Simulation summary

When the (100) surface of AlB2N3 [I-4m2] (5.4 Å film) is calculated with PBEsol+D3, the EA is 3.80 eV.
When neutral interstitial O (O_{i}) in delafossite InCuO2 (28-atom cell, μi = μi(pure element)) is calculated with RPBE (remark: doubtful: it includes the strain energy of another functional's geometry), the defect formation enthalpy ΔHf is 0.28 eV.
When the ruthenium niobium oxide RuNbO4 [No. 65] is calculated with MACE-MPA-0 (machine-learned potential), the volume per atom is 11.7 Å³/atom.
We ran PBE0@PBE on the (0001) surface of alpha-quartz GeO2 (7.6 Å thick) and found that its ionisation energy is 10.02 eV.
When the (10-10) surface of lead antimonide Pb5Sb [No. 155] (5.2 Å thick) is calculated with DFT-LDA (remark: doubtful), the electronic DOS in a window of about ±0.2 eV centered on the Fermi energy is 0.477 states/eV per atom.
When the (100) surface of GaSb [I-4m2] (16.6 Å film) is calculated with r2SCAN meta-GGA, the electronic DOS in a window of about ±0.2 eV centered on the Fermi energy is 0.401 states/eV per atom.
We ran DFT (PBEsol) on Co substituting for V (site 1 of 2) in VWN2 [P-6m2] (16.7% Co) and found that its lattice constant a is 2.803 Å, its c-axis lattice parameter is 16.42 Å, its mean dopant-site bond length (CN = 6) is 2.156 Å and its relative change in volume per atom is 0.149 %.
When rutile MgF2 [No. 136] is calculated with DFT (PBEsol), the formation energy from the elements is -3.54 eV/atom. Experiment gives it a formation enthalpy of -263.5 kcal/mol (single crystal, 298 K).
When the (001) surface of Ge2Si3 [C2/m] (5.3 Å film, hydrogen-capped) is calculated with PBE0@PBE, the EA is 2.40 eV.
When Hf6ZrTiN8 [Cm] is calculated with DFT (PBE), the D_calc is 11.84 g cm⁻³, the mean distance to the closest neighbouring atom is 2.250 Å, the lattice constant a is 6.281 Å, the lattice parameter b is 10.85 Å, the c-axis lattice parameter is 6.280 Å and the conventional-cell β is 120.0 deg.
We ran DFT-LDA on the potassium lanthanum titanium oxide KLaTi2O6 [No. 121] (remark: doubtful: it includes the strain energy of another functional's geometry) and found that its formation energy from the elements is -3.38 eV/atom.
We ran rSCAN on the (0001) surface of hcp Fe [No. 194] (5.8 Å thick) (remark: doubtful) and found that its vacuum work function is 5.27 eV. In experiments on Fe (phase not stated), the work function is 4.5 eV (value at 0 K).